Calculated properties

| Compound | System | Functional | Remark | Segregation energy from a substitutional site in bulk Mo (negative if bound) [eV] |
|---|---|---|---|---|
| W at the Σ13 (431)[-111] symmetric tilt grain boundary in bcc Mo | substituting for Mo 2.3 Å from the boundary plane, one solute atom per 1.01 nm² | r2SCAN | this method missed its lab check | 0.10 |